{"compound": "ScSb (scandium monoantimonide)", "space_group": "P6_3/mmc", "system": "initial structure: NiAs type", "experimental value": "ScSb (Fm-3m): bulk modulus 58 GPa", "method": "r²SCAN", "bulk modulus [GPa]": 70}
{"compound": "BaPdSr3", "space_group": "I4mm", "method": "WC", "density of states within about 0.2 eV of the Fermi level [states/eV per atom]": 0.623}
{"compound": "C8H12N4", "space_group": "P-1", "system": "under 1 GPa", "method": "rVV10", "remark": "without LO-TO splitting", "highest zone-center phonon [cm-1]": 3086}
{"compound": "Co6FeHf2", "space_group": "C2/m", "method": "GGA-PBEsol", "volume [Å³/atom]": 12.3}
{"compound": "MoMnIrGe", "space_group": "F-43m", "system": "+1% uniaxial strain along [001]", "method": "r²SCAN", "remark": "doubtful", "calculated band gap [eV]": 0.00}
{"compound": "BaISe", "space_group": "Immm", "method": "r²SCAN", "electron effective mass [m_e]": 0.85}
{"compound": "CuPd7", "space_group": "Fmmm", "method": "GGA-PBEsol", "lowest optical phonon at the zone centre (negative if imaginary) [cm⁻¹]": 94.85}
{"compound": "AgAu8", "space_group": "I4/mmm", "system": "uniaxial strain ε = -1% along [110]", "method": "r²SCAN", "volume [Å³/atom]": 17.6}
{"compound": "CdSe4Te2Zn5", "space_group": "P31m", "system": "biaxially strained by +1.6% in the (0001) plane", "method": "PET-MAD-S 1.6+D3(BJ) (machine-learned potential)", "energy relative to the unstrained cell [meV/atom]": 4.299, "mean in-plane stress, positive in tension [GPa]": 1.678}
{"compound": "AlCrHfRu", "space_group": "F-43m", "method": "GGA-PBEsol", "remark": "doubtful: the k-mesh, or the interpolation on it, may be too coarse", "magnetic moment [μB/atom]": 0.75}
{"compound": "ZrTe (zirconium monotelluride)", "space_group": "P-6m2", "system": "ε = +2.4% along [11-20], all other strain components zero", "method": "PET-OMAD-S (machine-learned potential)", "energy relative to the unstrained cell [meV/atom]": 5.739, "uniaxial stress, positive in tension [GPa]": 3.206}
{"compound": "HLiSeZn", "space_group": "R-3m", "method": "HSE", "volume [Å³/atom]": 16.3}